Crystal; Space group; Case; Functional; Remark; Result
Hf2Ti3Rh; R-3m; neutral Hf-on-Ti antisite, 24-atom cell; hybrid DFT (HSE06); -; mean density of states in a window of roughly ±0.4 eV centred on EF 0.990 states/eV per atom
Ni4PtCoFe6; Cm, no. 8; -; hybrid DFT (HSE06); doubtful: the cells may be in different spin or electronic states, so their differences needn't come from the stated change; "mean density of states in a window of roughly ±0.4 eV centred on EF 0.359 states/eV per atom; spin polarization ratio near the Fermi energy -40.47 %; highest spin magnetic moment among all atomic sites 3.377 μB"
Ir2BaBP; I4mm, no. 107; C substitutional on B, 1 in 5; DFT-PBEsol; -; mean density of states in a window of roughly ±0.4 eV centred on EF 0.280 states/eV per atom
La6BiSb3Te2; P-1; neutral La vacancy (next to 3 Sb and 3 Te), 36-atom cell; DFT-PBEsol; -; mean density of states in a window of roughly ±0.4 eV centred on EF 0.297 states/eV per atom